Formula & Case & Theory & Remark & Shortest Ru-Al distance from the solute [Å] & Shortest Ru-Cu distance from the solute [Å] & Volume of the Voronoi polyhedron around the Ru solute [Å^3] \\
\hline
Ru substituting for Al at the coincidence interface of Al-terminated θ-CuAl2(001) with two sheets of graphene & most stable site, one solute atom per 1.08 nm², matched at 3:20 surface cells, rotated by 15°, graphene strained by 3.5% and -0.4% & r²SCAN+rVV10 & an idealized interface, with no sites tried inside the graphene & 2.45 & 2.64 & 14.4 \\